Mg3Pd2Au2 (C2/m); r2SCAN; imaginary part of the interband dielectric function at 0.5 eV: 55; imaginary part of the interband dielectric function at 0.75 eV: 41; imaginary part of the interband dielectric function at 1 eV: 39; imaginary part of the interband dielectric function at 1.25 eV: 19; imaginary part of the interband dielectric function at 1.5 eV: 13; imaginary part of the interband dielectric function at 2 eV: 9.4
Al₂Au₄CuSc (R-3m); r2SCAN; imaginary part of the interband dielectric function at 3 eV: 11; imaginary part of the interband dielectric function at 5 eV: 5.6
AlHfB₄ (Immm); r2SCAN; imaginary part of the interband dielectric function at 3 eV: 13; imaginary part of the interband dielectric function at 5 eV: 12
Zr5Al (P4/mmm); r2SCAN; imaginary part of the interband dielectric function at 3 eV: 17; imaginary part of the interband dielectric function at 5 eV: 7.5